formula  system  theory  Ir 4f7/2 binding energy (referenced to the Fermi level, calibrated to one measured line) [eV]  Ir 4f7/2 core-level shift with respect to the substrate line [eV]
Ir(111), with a quarter layer of O in fcc hollows (2×2)  surface Ir atom (bonded to 9 Ir, and to C of the adsorbate; 1.1 Å below the adsorbate-free surface's top heavy atom) beside intact adsorbed CO, coverage 0.98 per nm²  PBEsol ΔSCF on r2SCAN+rVV10 geometries  60.91  0.11